Calculated properties

Compound; Symmetry; System; Functional; Remark; Result
Cr1 Nb6; C2/m; -; GGA-PBEsol; -; D(E) averaged from about 0.2 eV below to about 0.2 eV above EF 1.258 states/eV per atom
Ga2 Ir1 Ni2 Pt1 Ti2; P-4m2; -; r²SCAN; -; D(E) averaged from about 0.2 eV below to about 0.2 eV above EF 0.798 states/eV per atom
C2 Sc1; C2/c; -; r²SCAN; -; "D(E) averaged from about 0.2 eV below to about 0.2 eV above EF 0.270 states/eV per atom; Voigt–Reuss–Hill shear modulus 44.55 GPa; polycrystalline Young's modulus (Hill) 117.5 GPa; Poisson's ratio (Hill) 0.319; polycrystalline longitudinal sound velocity 7.138 km s⁻¹; S-wave velocity of the polycrystalline material 3.683 km s⁻¹"
Hf3Cu; Pm-3m; -; GGA-PBEsol; doubtful; "D(E) averaged from about 0.2 eV below to about 0.2 eV above EF 1.334 states/eV per atom; average vF 2.478 10⁵ m/s"
Al1 Cu3 Ru1; I4mm; at the lattice parameters of CoCu3Al; GGA-PBEsol; -; D(E) averaged from about 0.2 eV below to about 0.2 eV above EF 0.687 states/eV per atom
TiPt3Ag2; Cmmm; -; WC; -; D(E) averaged from about 0.2 eV below to about 0.2 eV above EF 0.443 states/eV per atom
N1 Ru1 Zr2; Immm; at the lattice parameters of TiZr2N; r²SCAN; -; "D(E) averaged from about 0.2 eV below to about 0.2 eV above EF 0.906 states/eV per atom; average vF 2.537 10⁵ m/s"
3R-TaS2; R3m; +1% biaxial strain in the (0001) plane; rev-vdW-DF2; -; "D(E) averaged from about 0.2 eV below to about 0.2 eV above EF 0.807 states/eV per atom; average vF 2.526 10⁵ m/s; strain energy Es 2.994 meV per atom; mean in-plane stress σ∥ (positive = tensile) 2.527 GPa"
Al1 Se2; P-3m1; -; r2SCAN+D3(BJ); -; "D(E) averaged from about 0.2 eV below to about 0.2 eV above EF 0.623 states/eV per atom; average vF 5.429 10⁵ m/s; energy per atom referenced to the P1 structure 110.2 meV per atom"
Sr2FeMoSe6; Fm-3m; -; LDA (VWN); -; "D(E) averaged from about 0.2 eV below to about 0.2 eV above EF 0.938 states/eV per atom; spin polarisation near the Fermi level -2.04 %; largest local spin magnetic moment μ_spin 2.732 μ_B"
Ir4CuPd3; Fmm2; on the lattice of Ir4CuNi3; GGA-PBEsol; -; D(E) averaged from about 0.2 eV below to about 0.2 eV above EF 0.969 states/eV per atom
Zr2PdNiCu2In2; P-4m2; -; HISS; -; D(E) averaged from about 0.2 eV below to about 0.2 eV above EF 0.269 states/eV per atom
antiperovskite Y3SnC; -; -; PBEsol+SOC; -; D(E) averaged from about 0.2 eV below to about 0.2 eV above EF 0.450 states/eV per atom
Co1 Ni1 Ru4 Ta2; P4/mmm; uniaxial strain ε = -1% along [001]; GGA-PBEsol; -; "D(E) averaged from about 0.2 eV below to about 0.2 eV above EF 1.024 states/eV per atom; uniaxial stress (tension positive) -1.808 GPa"
MnCo3Pd; Imm2; -3.6% biaxial strain in the (010) plane; v2-sregTM; -; "D(E) averaged from about 0.2 eV below to about 0.2 eV above EF 1.220 states/eV per atom; spin polarisation near the Fermi level -21.37 %; largest local spin magnetic moment μ_spin 1.700 μ_B"
niobium disulphide (NbS2); R-3m; uniaxial strain ε = +1.5% along [1-100]; HSE06+D3(BJ); -; "D(E) averaged from about 0.2 eV below to about 0.2 eV above EF 0.482 states/eV per atom; average vF 5.435 10⁵ m/s; strain energy Es 2.297 meV per atom; uniaxial stress (tension positive) 2.397 GPa"